Simulation summary

Co2Ni5Pt3Cu6 (space group P1) | EAM (force field) | VRH shear modulus G 61.15 GPa | VRH Young's modulus 163.7 GPa | highest Γ-point phonon frequency of the simulation cell 289.8 1/cm | mixing energy relative to CoNi4Cu3 and CoPt4Cu3 in the Cm structure -51.79 meV/atom | VRH Poisson's ratio 0.339 | polycrystalline longitudinal sound velocity 4.512 km/s
Sn3Zr2Se10 (space group C2/m), neutral Sn vacancy (V_Sn) (site 2 of 2), 30-atom cell, chemical potentials of the pure elements | SG4 (remark: doubtful: it includes the strain energy of another functional's geometry) | formation enthalpy 2.7 eV
Al6Ni (space group R-3), neutral Al vacancy (V_Al), supercell size: 63 atoms | DFT-r2SCAN | mean outward displacement of first-shell atoms from the defect site -0.042 Å | largest host-atom relaxation distance 0.227 Å
Mo2SeTe3 (space group P2/m), atomically thin sheet, 2-layer-thick film | r2SCAN+rVV10 | ionization potential (IP) 5.3 eV
VTa4HfC4 (space group P2/m), neutral Ta vacancy (Vac_Ta) (site 1 of 2), 30-atom cell, chemical potentials of the pure elements | MACE-MPA-0 (machine-learned potential) | formation enthalpy 4.7 eV
Cd5SSe4 (space group I-4) | PET-OMAD-S (machine-learned potential) | elastic tensor component C44 21.24 GPa | VRH Poisson's ratio 0.375 | polycrystalline longitudinal sound velocity 3.622 km/s | isotropic aggregate VS 1.621 km/s | Debye temperature from elastic constants 180.5 K
Mg2K2Si2O7 (space group P-31m), (10-10) surface plane, film thickness 8.8 Å | sX-LDA | calculated bandgap 4.5 eV
ferrosoferric oxide (space group Amm2), Ca atom occupying a Fe lattice site (Ca_Fe) (site 1 of 2), 1 of 18 replaced | v2-sregTM (remark: doubtful: the cells may differ in a second way, such as a distortion that only some of them made, so their differences needn't come from the stated change) | N(E) within ~0.4 eV of EF 0.382 states/eV per atom
GaAl2In3As3Sb3 (space group P31m) | DFT-r2SCAN | compression modulus 56 GPa
AlGaPdLa (space group R3m), (11-20) surface plane, film thickness 6.4 Å | DFT-HSE06 | N(E) within ~0.2 eV of EF 0.624 states/eV per atom
TiNiCu2, (001) film, about 10 Å thick ({001} on the underlying tetragonal axes), with Al for the outermost Cu | DFT-r2SCAN | electron work function 3.3 eV
TiTa5 (space group P21/m), Hf substituting for Ti, 1 in 4 | DFT-PBEsol | N(E) within ~0.4 eV of EF 1.405 states/eV per atom
ScGeTaO6 (space group P42nm), (100) surface, 7.0 Å film | HSEsol | ionization potential (IP) 8.8 eV
SnGa8Fr6 (space group Cm), dopants on mutually distant sites | vdW-DF2 (remark: doubtful: it includes the strain energy of another functional's geometry) | E(pair) − E(isolated defects) -0.268 eV
YIrZn (space group P31m) | r2SCAN+SOC | N(E) within ~0.4 eV of EF 0.466 states/eV per atom
Nb2HfC3 (space group P-3m1), Mo atom occupying a Nb lattice site (Mo_Nb), 1 of 8 replaced | vdW-DF3-opt1 (remark: doubtful: it includes the strain energy of another functional's geometry) | substitutional energy 1.4 eV
Zn3Pt2Rh (space group P4/mmm), (101) surface plane, film thickness 11.4 Å | DFT (LDA) (remark: doubtful: it includes the strain energy of another functional's geometry) | surface formation energy 2.2 J m-2
Sc8Te3Se (space group Amm2) | DFT-r2SCAN | average volume per atom 22 Å^3/atom
AgW (space group Cmme), (100) surface plane, film thickness 7.9 Å | r2SCAN+SOC | electron work function 4.0 eV
V2TiO5 (space group Cmcm), (010) surface, 9.6 Å film | PET-OMat-S (machine-learned potential) | surface formation energy 1.0 J m-2
BiSr2RbO5 (space group Immm), N atom occupying an O lattice site (N_O) (6-fold site), 1 of 20 replaced | r2SCAN+D3(BJ)-ATM | total spin moment ms of the cell 1 μB | largest single-site spin moment (m_max) 0.736 μB
HfBaSe3 (space group P-1) | DFT-r2SCAN | ΔHf -1.9 eV atom⁻¹
TiCl2 (space group C2/m), sheet, 1 layer | HSEsol | ionization potential (IP) 5.2 eV
CrMgRbBr6 (space group P312), (11-20) surface plane, film thickness 10.0 Å | DFT-HSE06 | nearest-neighbor distance averaged over all atoms 2.575 Å | film thickness measured between the outermost atomic centers 9.965 Å | shortest interatomic contact 2.389 Å